Simulation summary

amorphous InGaZnO4 of low density (5.53 g/cm³), In atom (bonded to 6 O; 3.38 Å from the defect) at an O vacancy holding two H (charge 0; as two H on metals; the missing O was bonded to 1 In and 2 Ga; nearest metals Ga at 1.6 Å, In at 2.2 Å, Ga at 2.5 Å, Zn at 2.9 Å and Ga at 3.6 Å) by r2SCAN meta-GGA (remark: such values missed their lab check, which had only other elements; a learned potential made the glass) => ¹¹⁵In C_Q -148 MHz, η_Q 0.53